Calculated properties

1. wurtzite BN, -1.6% biaxial strain in the (11-20) plane: GFN1-xTB (tight binding) electron effective mass 0.88 m0